First-principles data

At the r²SCAN level, Se substituting for O (next to 2 Ge) in GdMnGe2O7 (Cmme) (1 in 28) shows a net spin moment of the cell of 44 μB and a largest spin moment on one atom of 6.927 μB.
At the rVV10 level, the $\mathrm{v_{Se}}^{0}$ defect (next to 1 Mo and 2 V) in VMoSe$_4$ (Pmma) (simulation box of 24 atoms) (remark: doubtful) shows a net spin moment of the cell of 1.124 μB.
According to r²SCAN, the $\mathrm{Cl_{i}}^{0}$ defect in VCaRbCl$_6$ (P312) (simulation box of 27 atoms) has a net spin moment of the cell of 5 μB and a largest spin moment on one atom of 1.644 μB.
According to r2SCAN+D3(BJ)-ATM, a neutral Y vacancy (next to 6 S) in Cs2Y2S3Te (P3m1) (32-atom cell) (remark: doubtful: the moment doesn't fit the electron count, so bands are partly filled on this k-mesh) has a net spin moment of the cell of 2.556 μB and a largest spin moment on one atom of 0.471 μB.
At the PBEsol level, the $\mathrm{Al_{P}}^{0}$ defect (site 3 of 3) in AlGa$_6$P$_3$As$_4$ (Imm2) (simulation box of 28 atoms) (remark: doubtful) shows a net spin moment of the cell of 0.307 μB and a largest spin moment on one atom of 0.053 μB.
At the r²SCAN level, the $\mathrm{V_{Sb}}^{0}$ defect (site 3 of 3) in Al$_4$AsSb$_3$ (I-42m) (simulation box of 32 atoms) (remark: doubtful) shows a net spin moment of the cell of 0.333 μB and a largest spin moment on one atom of 0.053 μB.
At the r²SCAN level, W incorporated on the Pu sublattice in Na<sub>3</sub>O<sub>4</sub>Pu (Fmmm) (1 in 4) shows a net spin moment of the cell of 10 μB and a largest spin moment on one atom of 3.880 μB.
According to HSE06, Sb substituting for Te (site 7 of 8) in Hg10SSeTe8 (P1) (1 in 16) (remark: doubtful) has a net spin moment of the cell of 0.000 μB and a largest spin moment on one atom of 0.000 μB.
According to BLYP, the $\mathrm{V_{Al}}^{0}$ defect in Al$_2$Sc$_3$YN$_6$ (P2/m) (simulation box of 24 atoms) (remark: doubtful: the moment doesn't fit the electron count, so bands are partly filled on this k-mesh) has a net spin moment of the cell of 2.12 μB and a largest spin moment on one atom of 0.498 μB.
At the WC level, the $\mathrm{I_{Se}}$ defect (site 2 of 3) in SnAgLa$_3$Se$_7$ (P6$_3$) (1 of 14 replaced) (remark: doubtful: the moment doesn't fit the electron count, so bands are partly filled on this k-mesh) shows a net spin moment of the cell of 0.603 μB and a largest spin moment on one atom of 0.122 μB.
At the PBEsol level, the $\mathrm{V_{N}}^{0}$ defect in FeMn$_2$C$_6$N$_6$ (P-31m) (simulation box of 30 atoms) shows a net spin moment of the cell of 3 μB and a largest spin moment on one atom of 4.176 μB.
According to PBEsol, the $\mathrm{V_{Ga}}^{0}$ defect (site 2 of 2) in Ga$_4$CdO$_7$ (C2/c) (simulation box of 24 atoms) has a net spin moment of the cell of 3 μB and a largest spin moment on one atom of 0.676 μB.
At the HSE06+D3(BJ) level, the $\mathrm{Bi_{Te}}$ defect in MoWS$_3$Te (R3m) (1 of 4 replaced) (remark: doubtful) shows a net spin moment of the cell of 0.000 μB and a largest spin moment on one atom of 0.003 μB.
According to r2SCAN+D3(BJ)-ATM, a neutral Sc vacancy (12-fold site) in Mg3Sc4Rh (P4/mmm) (32-atom cell) (remark: doubtful) has a net spin moment of the cell of 1.798 μB.
According to r²SCAN, the $\mathrm{V_{Cs}}^{0}$ defect in CrCsSe$_2$ (R-3m) (simulation box of 52 atoms) has a net spin moment of the cell of 38 μB and a largest spin moment on one atom of 3.185 μB.
At the r2SCAN+rVV10 level, Ti substituting for Al (site 1 of 2) in InAl2As3 (Cc) (1 in 12) shows a net spin moment of the cell of 1 μB and a largest spin moment on one atom of 0.848 μB.
According to r²SCAN, a neutral O vacancy (site 5 of 5) in V2O5 (Cc) (28-atom cell) has a net spin moment of the cell of 2 μB and a largest spin moment on one atom of 0.731 μB.
At the r²SCAN level, the $\mathrm{As_{Ga}}^{0}$ defect (site 4 of 4) in Ga$_4$InNAs$_4$ (Cm) (simulation box of 30 atoms) (remark: doubtful: the k-mesh, or the interpolation on it, may be too coarse) shows a net spin moment of the cell of 0.222 μB and a largest spin moment on one atom of 0.023 μB.
At the r²SCAN level, the $\mathrm{V_{Os}}^{0}$ defect in OsBa$_2$H$_6$ (Fm-3m) (simulation box of 36 atoms) shows a net spin moment of the cell of 2 μB and a largest spin moment on one atom of 0.612 μB.
According to r2SCAN+rVV10, the $\mathrm{Se_{Ag}}^{0}$ defect (site 2 of 2) in ZrAg$_2$Rb$_2$Se$_2$Te$_2$ (C2) (simulation box of 36 atoms) has a net spin moment of the cell of 1 μB and a largest spin moment on one atom of 0.142 μB.
At the AM05 level, a neutral P vacancy in CuZnP2O7 (C2) (33-atom cell) shows a net spin moment of the cell of 5.959 μB and a largest spin moment on one atom of 1.476 μB.
According to TM, the $\mathrm{H_{O}}$ defect in alpha-cristobalite SiO$_2$ (1 of 32 replaced) has a net spin moment of the cell of 1 μB and a largest spin moment on one atom of 0.280 μB.
At the LDA level, the $\mathrm{Fe_{Pd}}$ defect in a sheet of PdGeS$_3$ (1 of 4 replaced) (remark: doubtful: the moment doesn't fit the electron count, so bands are partly filled on this k-mesh) shows a net spin moment of the cell of 1.873 μB and a largest spin moment on one atom of 1.554 μB.
According to LAK, the $\mathrm{P_{O}}$ defect in rhombohedral GaLaO$_3$ (R-3c) (16.7% P-doped) has a net spin moment of the cell of 1 μB and a largest spin moment on one atom of 0.337 μB.
At the r2SCAN+rVV10 level, the $\mathrm{K_{Sc}}$ defect in wolframite-type TaScO$_4$ (1 of 8 replaced) shows a net spin moment of the cell of 2 μB and a largest spin moment on one atom of 0.478 μB.
At the optB86b-vdW+U level, the $\mathrm{La_{Ba}}$ defect (12-fold site) in Cu$_2$Mg$_2$Ba$_3$Sb$_4$ (P-3m1) (1 of 12 replaced) (remark: doubtful) shows a net spin moment of the cell of 0.330 μB and a largest spin moment on one atom of 0.044 μB.
According to LDA+U, the $\mathrm{S_{F}}$ defect (site 3 of 3) in alpha-UOF$_4$ (1 of 24 replaced) has a net spin moment of the cell of 1 μB and a largest spin moment on one atom of 0.632 μB.
According to AK13, Co substituting for Ru in NaBa3RuO6 (R-3c) (1 in 4) (remark: not the ground state; doubtful: the moment doesn't fit the electron count, so bands are partly filled on this k-mesh) has a net spin moment of the cell of 10.85 μB and a largest spin moment on one atom of 2.073 μB.
According to r²SCAN, the $\mathrm{Li_{Ni}}$ defect in wolframite-type MoNiO$_4$ (1 of 4 replaced) (remark: not the ground state) has a net spin moment of the cell of 5 μB and a largest spin moment on one atom of 1.448 μB.
At the r²SCAN level, the $\mathrm{C_{O}}$ defect (site 1 of 4) in TaLaO$_4$ (Cmc2$_1$) (12.5% C-doped) shows a net spin moment of the cell of 2 μB and a largest spin moment on one atom of 1.107 μB.
According to r2SCAN+D3(BJ), the $\mathrm{P_{S}}$ defect (site 4 of 8) in Sn$_3$ZrS$_8$ (P3m1) (1 of 24 replaced) has a net spin moment of the cell of 1 μB and a largest spin moment on one atom of 0.459 μB.
According to r2SCAN+D3(BJ), P substituting for O (site 5 of 7) in Zn3Mo2O9 (P21/m) (1 in 36) has a net spin moment of the cell of 1 μB and a largest spin moment on one atom of 0.427 μB.